Crystal, Space group, Case, Functional, Remark, Result
SiCl2OH_ads → SiClOH_ads + Cl_ads on silicon-terminated tetragonal MoSi2(112), -, -, r2SCAN+rVV10//rev-vdW-DF2, not checked against measurements, "surface reaction energy ΔE, each adsorbate in its own cell -0.24 eV"
tantalum carbide Ta2C, "P-3m1, no. 164", "Co diffusion by exchange with a vacancy, on Ta's site, paired with a vacancy of Ta", PBEsol on r2SCAN geometries, not checked against measurements, "Eb(solute–vacancy), with Eb > 0 for attraction 0.71 eV"
CH3C(CH3)O adsorbed on Si/Ti-terminated C54-TiSi2(131) (axes a < b < c), -, -, rev-vdW-DF2, -, shortest C–Si bond length between adsorbate and surface 2.01 Å; shortest O–Ti bond length between adsorbate and surface 1.84 Å; longest carbon-carbon bond length in the adsorbate 1.53 Å; intramolecular C–O bond length of the adsorbed species 1.43 Å
reaction CF2ClCF2Cl(g) → 2 CF2Cl(g), -, "parent molecule: 1,2-dichlorotetrafluoroethane", PBE0-D3(BJ)//ωB97X-D3(BJ), not checked against measurements, bond cleavage energy at 0 K 3.51 eV
H/Ge(110) (H-capped everywhere but the reacting site), -, "band of the rock of GeH3 bonded to Ge (2 modes per cell) at the reacting site before the step GeH3* → GeH* + H2(g) (at two bonded surface atoms (Ge-GeH3 and Ge-H)), 1.4 nm² cell", r2SCAN+rVV10, "not checked against measurements; this method's intensities are noisy on Si and Ge, and weak ones by twofold or more", per-cell infrared absorption intensity for light polarized normal to the surface 1.7 km/mol
clean Ru(0001), -, "reaction Hf(NO3)4 → Hf(NO3)4* (between the inhibitors) at a full inhibitor layer of acetylacetone (enol) (bound by Hacac → C5H7O2* + ½ H2; 2.5 per nm²), 1.57 nm² cell, gas at 10 Pa", transition-state theory on r2SCAN+rVV10, "not checked against measurements; from a constrained structure, not a true saddle; other bonds change too; the adsorbed precursor is ionized, so this holds only at about one per cell; the inhibitors move aside, over an unknown barrier; the top may be a constrained point on the way into the layer; with estimated vibrations", "log10(net TOF / s⁻¹) at 150 °C, without competing reactions 1.0; log10(net TOF / s⁻¹) at 250 °C, without competing reactions 0.4; log10(net TOF / s⁻¹) at 350 °C, without competing reactions 0.1"
bare W(110), -, "reaction acetone → C3H5O* + H* (by C-H scission), 1.13 nm² cell", r2SCAN+rVV10, this method missed its lab check on barriers, ETS relative to the separated reactants -1.80 eV
low-density a-InGaZnO4 (ρ = 5.53 g/cm³), -, "Zn atom (bonded to 4 O; 3.45 Å from the defect) at an O vacancy holding one H (charge +1; as H on metal; the missing O was bonded to 1 Ga and 2 Zn; nearest metals Ga at 1.7 Å, Zn at 1.8 Å, Zn at 2.4 Å, Zn at 3.3 Å and Zn at 3.4 Å)", r2SCAN, such values missed their lab check; a learned potential made the glass, C_Q(⁶⁷Zn) 32.2 MHz; EFG asymmetry parameter η 0.15
gas-phase dissociative electron attachment e⁻ + Sn(tBu)(NMe2)3 → Sn(tBu)(NMe2)2 + NMe2⁻, -, -, ωB97M-V//ωB97X-D3(BJ), not checked against measurements, thermochemical threshold at 0 K 2.02 eV
gaseous ZrOI2⁻, -, "doublet, anion of: diiodooxozirconium", ωB97X-D3(BJ), -, distance between the zirconium and oxygen atoms 1.754 Å; centre-to-ligand Zr–I distance 2.799 Å; I–Zr–I angle 129 °; angle between the Zr–I and Zr–O bonds 115 °
α-cristobalite SiO2(101) surface with 4.9 single silanol groups per nm², -, "surface O atom (bonded to Si, and to Zr of the adsorbate; 0.1 Å above the adsorbate-free surface's top heavy atom) beside reacted ZrCp(NMe2)3 (turned into C11H24N3Zr (with H from the slab, on O)), coverage 0.61 per nm²", r2SCAN+rVV10, other products may be lower, interatomic distance between bonded O and Si atoms 1.59 Å; surface–adsorbate O–Zr bond length 2.06 Å
gas-phase ion-pair formation e⁻ + ZrCpBr → ZrBr⁺ + Cp⁻ + e⁻, -, -, PBE0-D3(BJ)//ωB97X-D3(BJ), not checked against measurements, thermochemical threshold at 0 K 9.77 eV
interstitial C at the coincidence interface of tetragonal MoSi2(110) with Ru(0001), -, "one solute atom per 1.24 nm², matched at 7:19 surface cells, rotated by 4.2°, Ru strained by 1.6% and 1.3%", PBEsol, "the same calculation in r2SCAN missed its lab check; an idealized interface, with no sites tried inside the Ru; the conductor would break within itself first", "Rice-Wang ΔW_sep per solute, solute retained on the cleaved MoSi2 surface (< 0 embrittling) -0.31 eV"
the reaction IrCp(CO)* → Ir(CO)* + (Cp)* on Ir(111), -, -, optB88-vdW//rev-vdW-DF2, the same calculation in rev-vdW-DF2 missed its lab check, barrier height from the adsorbed reactant to the transition state 0.60 eV
isolated C⁰–Sb⁰ atom pair, -, "lowest electronic state found, classical scattering by the repulsive part of the potential, by centre-of-mass energy", scalar-relativistic CCSD(T), not checked against measurements, diffusion cross section at 100 eV 2.87 Å²; diffusion cross section at 300 eV 1.62 Å²; diffusion cross section at 1000 eV 0.776 Å²; diffusion cross section at 3000 eV 0.336 Å²
amorphous In-Zn mixed oxide with a molar In-to-Zn ratio of 1:2, -, "Zn atom (bonded to 4 O; 3.85 Å from the defect) at an O vacancy holding one H (charge +1; as H on metal; the missing O was bonded to 1 In and 3 Zn; nearest metals Zn at 1.6 Å, Zn at 2.3 Å, In at 2.3 Å, Zn at 2.9 Å and Zn at 3.6 Å)", HSE06 on r2SCAN geometries, "such values missed their lab check; a learned potential made the glass; includes a lasting rearrangement of the glass; the sign means little, as η is near 1", C_Q(⁶⁷Zn) -18.5 MHz